r2SCAN+rVV10//rev-vdW-DF2 gives the reaction Ir(CH2CHCHCH2)(Cp)* + O* → Ir(CH2CHCHCH)(Cp)* + OH* on Ir(100) (remark: the same calculation in rev-vdW-DF2 missed its lab check; the path may rise further; a lower path, on which other bonds change too, may exist; only an estimate, as no saddle converged) an activation barrier from the separately adsorbed reactants of 0.67 eV. RPBE//rev-vdW-DF2 predicts that the reaction CHCHCCH(O)CH2CH2CC* + O* → CHCHCCH(O)CH2CHCC* + OH* on the Rh(100) surface has an activation barrier from the separately adsorbed reactants of 1.23 eV. r2SCAN+rVV10//rev-vdW-DF2 predicts that the elementary step MoO2F2* + Al* ⟶ MoO2F* + AlF* on Al-precovered Mo(110) at 14.3 Al per nm² (1.12 nm² cell) (remark: the same calculation in rev-vdW-DF2 missed its lab check on clean surfaces' barriers; an adsorbed state may be short-lived; it may split as it lands; the path may rise further; only an estimate, as no saddle converged; further bonds break past the saddle) has an activation barrier from the separately adsorbed reactants of 1.13 eV. r2SCAN+rVV10//rev-vdW-DF2 predicts that the reaction Ru(C6H6)(chd)* + O* → Ru(C6H6)* + cyclo[CH(O)CH2CH2CHCHCH]* on Ru(10-15) precovered with 5.9 O per nm² (1.69 nm² cell, chd: 1,3-cyclohexadiene) (remark: the same calculation in rev-vdW-DF2 missed its lab check on clean surfaces' barriers; the layer rearranges into a higher form than its reference, and a lower one may exist; an adsorbate's ring lies on the surface, and has nearly left its metal; the barrier may be far too high, as the path may not begin at the reactant's lowest pose; the search may have missed a lower arrangement of the layer; the barrier may be too low, as DFT didn't follow the whole path; a lower path may have been missed; DFT didn't follow the whole path) has an activation barrier from the separately adsorbed reactants of 1.90 eV.